Compound  Symmetry  System  Functional  IP [eV]
Sr<sub>4</sub>Ta<sub>2</sub>O<sub>9</sub>  P6<sub>3</sub>/m  (10-10) facet, terminated by 2 Sr (out of Sr<sub>2</sub>Ta<sub>2</sub>), with 2 O, O, O, 2 Ta (out of Sr<sub>2</sub>Ta<sub>2</sub>) and 2 O beneath, from the bulk band edges  r²SCAN  4.29
LaPtO<sub>3</sub>  Pbcm  (010) facet, LaO<sub>2</sub>-terminated, with Pt beneath, from the bulk band edges  HSE  5.89
Na<sub>2</sub>VO(P<sub>2</sub>O<sub>7</sub>)  P2<sub>1</sub>/c  (010) facet, O-terminated, with Na beneath, from the bulk band edges  r2SCAN+U  5.60
SrAg<sub>2</sub>GeF<sub>8</sub>  P2/m  (001) facet, F-terminated, with 2 Ag beneath, from the bulk band edges  HSE  6.17
La<sub>2</sub>Ti<sub>3</sub>O<sub>9</sub>  C2/m  (31-1) facet, La<sub>2</sub>O<sub>3</sub>-terminated, with Ti<sub>3</sub>O<sub>6</sub> beneath, from the bulk band edges  r²SCAN  4.79
Cu<sub>2</sub>SiSe<sub>3</sub>  Cc  (001) facet, terminated by a half layer of Se, with 2 Se beneath, from the bulk band edges  r²SCAN  5.62
Tl<sub>2</sub>Nb<sub>6</sub>VCl<sub>18</sub>  R-3  (10-11) facet, Cl-terminated, with 2 Cl beneath, from the bulk band edges  HSE  5.08
TlBi2Cl7  P-1  (010) surface, ending in Cl over Cl and Cl, from the bulk band edges  HSE  7.91
half-Heusler YAuSn  -  (311) facet, terminated by a half layer of Au, with Y beneath, from the bulk band edges  r²SCAN  2.98
CuRhSnS<sub>4</sub>  Imma  (001) facet, terminated by 2 S, with 2 Sn beneath, from the bulk band edges  r²SCAN  5.41
SrIrTeO<sub>6</sub>  P312  (10-11) facet, O-terminated, with O and Te beneath, from the bulk band edges  HSE  6.50
CrWF<sub>6</sub>  R-3  (11-20) facet, F-terminated, with F and F beneath, from the bulk band edges  HSE  6.14
defect chalcopyrite zinc gallium selenide  -  (100) facet, terminated by a half layer of Se, with ZnGa<sub>2</sub> beneath, from the bulk band edges  HSE  7.00
ZnMn2F6  P42/mnm  (001) surface, ending in half a plane of ZnF2 over MnF2, from the bulk band edges  r2SCAN+U  5.89
calcium cyanamide  R-3m  (11-20) facet, CaCN<sub>2</sub>-terminated, with CaCN<sub>2</sub> beneath, from the bulk band edges  HSE  5.25
ZnIr<sub>2</sub>S<sub>4</sub>  Fd-3m  (110) facet, ZnIrS<sub>2</sub>-terminated, with S beneath, from the bulk band edges  r²SCAN  5.54